Relaxed structures from a DFT study of the reaction MoOF4* → MoOF3* + F* on Mo(110) precovered with 10.7 NH per nm²

They can include metastable forms and reference structures, such as a clean host or a free molecule. Learned potentials proposed many of the starting structures, and made any amorphous part.

A slab (H12Mo64N12), relaxed in rev-vdW-DF2 with the first 32 atoms held:
88
Lattice="10.9074 0 0 -3.6358 10.2836 0 0 0 22.5" pbc="T T F"
Mo 0 0 6
Mo 2.727 0 6
Mo 5.454 0 6
Mo 8.181 0 6
Mo -0.909 2.571 6
Mo 1.818 2.571 6
Mo 4.545 2.571 6
Mo 7.272 2.571 6
Mo -1.818 5.142 6
Mo 0.909 5.142 6
Mo 3.636 5.142 6
Mo 6.363 5.142 6
Mo -2.727 7.713 6
Mo 0 7.713 6
Mo 2.727 7.713 6
Mo 5.454 7.713 6
Mo 0.909 1.285 8.226
Mo 3.636 1.285 8.226
Mo 6.363 1.285 8.226
Mo 9.089 1.285 8.226
Mo 0 3.856 8.226
Mo 2.727 3.856 8.226
Mo 5.454 3.856 8.226
Mo 8.181 3.856 8.226
Mo -0.909 6.427 8.226
Mo 1.818 6.427 8.226
Mo 4.545 6.427 8.226
Mo 7.272 6.427 8.226
Mo -1.818 8.998 8.226
Mo 0.909 8.998 8.226
Mo 3.636 8.998 8.226
Mo 6.363 8.998 8.226
Mo 2.67 0.027 10.441
Mo 1.851 2.575 10.405
Mo -1.748 5.142 10.434
Mo 0.983 5.142 10.435
Mo 3.697 5.151 10.435
Mo 2.749 7.702 10.437
Mo 8.157 -0.001 10.548
Mo 10.867 0.005 10.505
Mo -0.855 2.539 10.475
Mo 4.549 2.549 10.454
Mo 7.296 2.517 10.486
Mo 6.425 5.121 10.456
Mo -2.713 7.721 10.473
Mo 0.021 7.717 10.457
Mo 5.46 7.706 10.463
Mo 1.788 10.258 10.464
Mo 3.394 1.272 12.621
Mo 5.744 3.868 12.633
Mo 8.578 3.851 12.636
Mo 0.729 8.992 12.61
Mo 6.035 1.215 12.741
Mo 0.47 3.854 12.668
Mo 3.102 3.95 12.671
Mo -0.815 6.295 12.694
Mo -1.838 8.851 12.665
Mo 0.528 1.152 12.79
Mo 7.393 6.328 12.759
Mo 1.901 6.441 12.75
Mo 4.672 6.414 12.768
Mo 3.513 8.917 12.779
Mo 6.317 8.87 12.78
Mo 8.685 1.174 12.962
N 1.935 2.501 13.734
N -0.923 2.696 13.715
N 7.161 2.739 13.736
N 5.986 5.413 13.985
N 8.744 5.407 13.985
N 0.525 5.481 13.982
N 3.25 5.493 14.002
N 4.865 8.027 14.03
N 7.745 7.993 13.986
N 1.975 8.109 13.971
N 7.233 0.191 14.087
N 10.115 0.155 14.081
H -0.868 2.684 14.745
H 1.941 2.542 14.764
H 7.174 2.726 14.765
H 6.035 5.361 15.008
H 8.828 5.379 15.007
H 0.526 5.462 15.008
H 3.289 5.498 15.028
H 7.808 7.936 15.009
H 1.958 8.123 14.998
H 10.177 0.02 15.099
H 7.213 0.114 15.111
H 4.89 8.031 15.058
